Calculated properties

| compound | symmetry | system | theory | quadrupole coupling eQVzz/h of ⁷⁵As [MHz] | net spin on the atom (in its Voronoi cell) [electrons] |
|---|---|---|---|---|---|
| zinc-blende GaAs | F-43m | Na on Ga's site, charge -1, spin 1/2, about C3v symmetry, nucleus: As with 3 Ga at 2.40 to 2.41 Å and 1 Na at 2.65 Å, 4.55 Å from the atom with the most spin, mean of 3 alike | DD-PBE0 on HSE06 geometries | -116 | 0.019 |